Computed values

crystal & symmetry & case & method & remark & result & experimental value \\
\hline
CuTlO₂ & P6₃/mmc & - & r2SCAN & doubtful & average DOS within approximately ±0.2 eV of the Fermi level 0.275 states/eV per atom & - \\
hieratite (K₂SiF₆) & - & +3% (001) biaxial strain, out-of-plane dimension fixed & PBE & - & average nearest-neighbour interatomic distance 2.003 Å; minimum first-shell coordination distance d_min of Si 1.715 Å; longest Si bond length in the first coordination shell 1.721 Å & - \\
Sn₂CO₂ & I-4m2 & - & GW (G0W0 from PBE) & - & calculated smallest direct gap 0.766 eV & - \\
InGa₃Al₂N₆ & P-4m2 & (110)-plane biaxial strain: -1.5% & PBE & - & strain perpendicular to the (110) plane 1.553 % & - \\
SnSeS & - & two-dimensional crystal & LDA & - & valence band maximum below the vacuum level 6.3 eV & - \\
InGa₃P₄ & P-4m2 & using the InGa₃As₄ cell parameters & PBEsol0 & - & calculated bandgap energy 2.0 eV & - \\
Hg₂SeTe & R3m & - & PBE & doubtful & volume 34 Å³ per atom & - \\
ZrSi₄C₃Ge₂ & R3m & - & rev-vdW-DF2 & - & ΔH_f 0.0 eV per atom & - \\
LiGaVS₄ & Imma & - & PBEsol & - & total magnetic moment per atom 0.1 μB/atom & - \\
YCr5Fe7 & Imm2 & +2% biaxial strain in the (001) plane & rSCAN & doubtful & total magnetic moment per atom 0.7 μB/atom & - \\
HfSi₃O₈ & Fmm2 & under an applied pressure of 3 GPa & PBE & - & volume 20 Å³ per atom & - \\
CrMoO6 & - & sheet, +1% biaxial strain in its plane & PBEsol & doubtful & electron affinity (EA) 7.5 eV & - \\
Hf2ZrNb2N5 & I4mm & +1.6% biaxial strain in the (100) plane, other dimensions held & PET-MAD-S 1.6 (machine-learned potential) & - & elastic strain energy 9.483 meV/atom; average of the two in-plane principal stresses (tension taken as positive) 8.035 GPa & - \\
BeAl & R-3m & - & MACE-MPA-0 (machine-learned potential) & - & ΔH_f 0.3 eV per atom & - \\
TaNbCr4 & F-43m & -1% biaxial strain in the (001) plane & SevenNet-l3i5 (machine-learned potential) & - & volume 14 Å³ per atom & - \\
LaYOsMg & F-43m & on the lattice of LuYOsMg & r2SCAN & - & average DOS within approximately ±0.2 eV of the Fermi level 0.647 states/eV per atom; Fermi velocity averaged over the Fermi surface 4.777 10⁵ m/s & - \\
CdHgZn₂S₄ & P3m1 & (0001)-plane biaxial strain: -2% & PBE & doubtful & average electronic part of the relative permittivity 7.279; static refractive index n(0) averaged over directions 2.698 & - \\
CrTiHfN₃ & P3m1 & - & MACE-MPA-0 (machine-learned potential) & - & Voigt–Reuss–Hill shear modulus 115.8 GPa; polycrystalline Young's modulus (Hill) 300.1 GPa; C11 396.8 GPa; C12 167.8 GPa; C13 166.2 GPa; C33 414.9 GPa & - \\
TaNbO₅ & P2/m & (001)-plane biaxial strain: +0.75% & HSE06@PBE & - & calculated bandgap energy 4.4 eV & - \\
diamond-cubic Ge & Fd-3m & - & r2SCAN & - & Voigt–Reuss–Hill shear modulus 55.13 GPa; polycrystalline Young's modulus (Hill) 132.2 GPa; C11 127.7 GPa; C12 45.97 GPa; C44 67.37 GPa & shear modulus 54.5 GPa (isotropic aggregate from single-crystal elastic data), Young's modulus 128 GPa, C11 124 GPa (diamond, 298 K, ultrasound), C12 49.4 GPa (298 K), C44 66.66 GPa (single crystal, 298 K) \\
HfZrS₄ & P2/m & +2% (100) biaxial strain, out-of-plane dimension fixed & PBE+D3(BJ) & doubtful & average electronic part of the relative permittivity 8.931; static refractive index n(0) averaged over directions 2.988 & - \\
B2 CoAl & Pm-3m & - & r2SCAN & - & average DOS within approximately ±0.2 eV of the Fermi level 0.348 states/eV per atom; Fermi velocity averaged over the Fermi surface 2.933 10⁵ m/s & - \\
delta′-NbN & P6₃/mmc & - & PET-MAD-S 1.6 (machine-learned potential) & without LO-TO splitting & highest optical phonon frequency at Γ 663 cm-1 & - \\
Pt₈Ge₃Si₅ & Pm & +3% shear, axes [010] and [100] & LDA & - & average DOS within approximately ±0.4 eV of the Fermi level 0.254 states/eV per atom; elastic strain energy 2.539 meV/atom; shear stress 1.821 GPa & - \\
SnMoSe4 & P3m1 & at 4 GPa & PBE & doubtful & average DOS within approximately ±0.2 eV of the Fermi level 0.249 states/eV per atom & - \\
Li2TaNbO6 & R3 & R3 order with 40% unlike pairs & LDA & - & volume 11 Å³ per atom & - \\
V₂S₃Se & - & two-dimensional crystal, using the Sn₂S₃Se cell parameters & LDA & - & average DOS within approximately ±0.2 eV of the Fermi level 0.679 states/eV per atom; spin polarisation of the electronic states near the Fermi level 97.69 %; largest local spin magnetic moment μ_spin 1.175 μ_B & - \\
CdZn₃Se₃Te & Cm & -1.2% uniaxial deformation along [010] & PBE & - & volume 27 Å³ per atom & - \\
monoclinic AlNbO₄ & C2/m & - & PBE & doubtful & harmonic mean of the directional hole effective masses 2.946 m_e & - \\
Ba₃HfTi₂O₉ & P4/mmm & - & optB88-vdW & - & electron band mass 0.67 m_e & - \\
FePTe₃ & - & two-dimensional crystal, uniaxially strained in-plane by +1%, normal to a shortest lattice vector & WC & doubtful & work function Φ 4.7 eV & - \\
4H-Si & - & - & LDA & - & Debye characteristic temperature from elastic data 637.8 K & Si (diamond, Fd-3m): Debye temperature 650 K \\